Simulation summary

## monoclinic Ba2 Bi4 Ca3 (P21/c, no. 14)
r2SCAN shifted to the HSE06 gap + SOC results
calculated onset above band gap: 0.26 eV
onset of direct absorption at 10 per μm: 1.08 eV
direct absorption at 589 nm: 35 per μm
efficiency of an ideal solar cell 0.5 μm thick by direct absorption: 6.2 %